Calculated properties

PtCu15 [P-6m2] | SevenNet-l3i5 (machine-learned potential) | lowest q = 0 optical phonon frequency ν$_{opt}$ (minus sign if imaginary) 63.03 cm-1
AuPt$_{3}$ [Pm$\bar{3}$m] | EAM (force field) | lowest q = 0 optical phonon frequency ν$_{opt}$ (minus sign if imaginary) 85.78 cm-1
Pd2Au3In3 [P-62m] | MACE-MPA-0 (machine-learned potential) | lowest q = 0 optical phonon frequency ν$_{opt}$ (minus sign if imaginary) 28.18 cm-1
C7H5IO2 [P21], at 4.5 GPa | PET-OMat-S+D3(BJ) (machine-learned potential) | lowest q = 0 optical phonon frequency ν$_{opt}$ (minus sign if imaginary) 44.07 cm-1